Simulation summary

* Al1 In1 K2 Sb2 (P2/m, No. 10), superlattice period 2 + 2: SG4 (remark: doubtful: the gap is so narrow that the bands may be inverted) hole effective mass (harmonic mean over directions) 0.433 mₑ
* C1 Se1 Y2 (R3m, No. 160): GGA-PBEsol (remark: doubtful: the gap is so narrow that the bands may be inverted) hole effective mass (harmonic mean over directions) 0.536 mₑ
* As1 In1 Na1 (C2/m, No. 12): r²SCAN hole effective mass (harmonic mean over directions) 0.434 mₑ
* Se1 Zn1: r²SCAN hole effective mass (harmonic mean over directions) 0.279 mₑ [experiment: hole mass = 0.6 m_e (zincblende)]
* NaCuMnTe2 (P3m1): SCAN hole effective mass (harmonic mean over directions) 0.302 mₑ, maximum local spin moment 4.271 μ_B
* Ge1 Se1 Sn1 Te1 (R3m, No. 160): GGA-PBEsol (remark: doubtful) hole effective mass (harmonic mean over directions) 0.185 mₑ
* Ag1 Cd1 Cs1 Se2 (I-4m2, No. 119): HSE hole effective mass (harmonic mean over directions) 0.608 mₑ
* Ag1 Au1 F2 O4 Sr4 (C2/m, No. 12): HSE (remark: doubtful) hole effective mass (harmonic mean over directions) 8.499 mₑ
* In1 S1 (Pnnm, No. 58): PBEsol+D3(BJ) hole effective mass (harmonic mean over directions) 0.507 mₑ
* Cu2 K1 Na1 Te2 (P-3m1, No. 164): TASK hole effective mass (harmonic mean over directions) 0.266 mₑ
* Ge1 Na4 O6 Si1 (Cm, No. 8), superlattice period 1 + 1: r2SCAN+rVV10 hole effective mass (harmonic mean over directions) 3.764 mₑ
* BaHOCl (P63mc): r²SCAN (remark: doubtful) hole effective mass (harmonic mean over directions) 3.870 mₑ
* Eu1 F1 Li1 Te1 (P4/nmm, No. 129): GGA-PBEsol (remark: doubtful) hole effective mass (harmonic mean over directions) 7.198 mₑ
* C2 Cu2 N2 S1 Se1 (Pm, No. 6), superlattice period 3 + 3: r²SCAN hole effective mass (harmonic mean over directions) 0.640 mₑ
* Ga2 Se2 Te1 (I4_1md, No. 109): BEEF-vdW hole effective mass (harmonic mean over directions) 0.461 mₑ, median energy of optical transitions 4.674 eV
* C4 Cu2 K1 Rb1 (P-4m2, No. 115), superlattice period 1 + 1: HSE (remark: doubtful) hole effective mass (harmonic mean over directions) 1.250 mₑ